Within GGA-PBEsol, a contact with 1 atomic layers of MgS sandwiched between Au and InP(110) is found to have a decimal logarithm of the density of states at the middle of the band gap of 13.69 per eV and cm², a separation work of 1.33 J/m2 and an interface slope parameter S of 0.49. BaPbTi2O6 (I4mm) was studied in r²SCAN, where its density equals 6.83 g/cc, its E_hull (compound itself excluded from the hull) equals 4 meV/atom and its cohesive energy equals 6.08 eV/atom.